Calculated properties

formula, case, theory, remark, initial-state Zn 1s binding-energy shift (relative to its element's mean in the defect-free film) [eV], initial-state Zn 1s binding-energy shift (relative to the same atom without the defect) [eV]
a-InGaZnO4, "Zn atom (bonded to 4 O; 3.23 Å from the defect) at an O vacancy (charge 0; the missing O was bonded to 1 In, 1 Ga and 2 Zn; nearest metals Ga at 1.8 Å, In at 2.3 Å, Zn at 2.5 Å, Zn at 2.5 Å and Zn at 3.2 Å)", DFT (r2SCAN), not checked against measurements; a learned potential made the glass; with the core hole its sign may differ, 0.53, 0.04
amorphous indium zinc oxide with an atomic In:Zn ratio of 1:5, "Zn atom (with a share of the trapped electrons; neighbours O at 1.89, 1.92 and 2.05 Å; nearest metal Zn at 2.77 Å; 2.34 Å from the defect) at interstitial H (charge -1; as a hydroxyl; nearest metals Zn at 2.3 Å, Zn at 2.3 Å, In at 2.5 Å, Zn at 2.6 Å and Zn at 2.6 Å)", DFT (r2SCAN), "not checked against measurements; a learned potential made the glass; it may ionize in a larger cell; metals trap two of the electrons, and in HSE06 such forms are almost never as stable as charge +1; includes a lasting rearrangement of the glass; without the cell's charged background, about 0.2 eV higher per unit of positive charge; with the core hole its sign may differ", 0.61, 0.88
"In-Ga-Zn oxide (amorphous, 3:1:2 metal atomic ratio)", "Zn atom (bonded to 4 O; 3.57 Å from the defect) at an O vacancy holding one H (charge +1; as H on metal; the missing O was bonded to 3 In and 1 Ga; nearest metals In at 2.0 Å, In at 2.2 Å, In at 2.3 Å, Ga at 2.8 Å and Zn at 3.2 Å)", DFT (r2SCAN), "not checked against measurements; a learned potential made the glass; without the cell's charged background, about 0.2 eV higher per unit of positive charge; with the core hole its sign may differ", 0.41, -0.01
amorphous indium zinc oxide with an atomic In:Zn ratio of 1:3, "Zn atom (bonded to 4 O; 2.66 Å from the defect) at interstitial H (charge +1; as a hydroxyl; nearest metals Zn at 2.3 Å, Zn at 2.4 Å, Zn at 2.5 Å, Zn at 2.6 Å and Zn at 2.7 Å)", DFT (r2SCAN), "not checked against measurements; a learned potential made the glass; without the cell's charged background, about 0.2 eV higher per unit of positive charge; with the core hole its sign may differ", -0.31, 0.08
"In-Ga-Zn oxide (amorphous, 5:1:3 metal atomic ratio)", "Zn atom (bonded to 4 O; 3.95 Å from the defect) at interstitial H (charge -1; as a hydroxyl; nearest metals Zn at 2.5 Å, Zn at 2.6 Å, Zn at 2.6 Å, In at 2.9 Å and In at 2.9 Å)", DFT (r2SCAN), "not checked against measurements; a learned potential made the glass; metals trap two of the electrons, and in HSE06 such forms are almost never as stable as charge +1; includes a lasting rearrangement of the glass; without the cell's charged background, about 0.2 eV higher per unit of positive charge; with the core hole its sign may differ", -0.13, -0.03
"In-Ga-Zn oxide (amorphous, 5:1:6 metal atomic ratio)", "Zn atom (bonded to 3 O and 1 H; to 4 O without the defect; 1.99 Å from the defect) at an O vacancy holding one H (charge +1; as H on metal; the missing O was bonded to 2 In and 2 Zn; nearest metals Zn at 2.0 Å, In at 2.2 Å, Zn at 2.2 Å, In at 2.3 Å and Ga at 3.7 Å)", DFT (r2SCAN), "not checked against measurements; a learned potential made the glass; without the cell's charged background, about 0.2 eV higher per unit of positive charge; with the core hole its sign may differ", 0.69, 0.82
"In-Ga-Zn oxide (amorphous, 1:3:2 metal atomic ratio)", "Zn atom (bonded to 4 O; 2.28 Å from the defect) at interstitial H (charge -1; as a hydroxyl; nearest metals Zn at 2.3 Å, Ga at 2.4 Å, Ga at 2.4 Å, In at 2.8 Å and In at 3.2 Å)", DFT (r2SCAN), "not checked against measurements; a learned potential made the glass; metals trap two of the electrons, and in HSE06 such forms are almost never as stable as charge +1; includes a lasting rearrangement of the glass; without the cell's charged background, about 0.2 eV higher per unit of positive charge; with the core hole its sign may differ", 0.18, 0.43
"In-Ga-Zn oxide (amorphous, 1:1:4 metal atomic ratio)", "Zn atom (bonded to 4 O; to 5 O without the defect; 2.40 Å from the defect) at interstitial H (charge +1; as a hydroxyl; nearest metals Zn at 2.4 Å, Zn at 2.4 Å, Zn at 2.5 Å, Zn at 2.7 Å and Zn at 2.8 Å)", DFT (r2SCAN), "not checked against measurements; a learned potential made the glass; without the cell's charged background, about 0.2 eV higher per unit of positive charge; with the core hole its sign may differ", 0.35, 0.09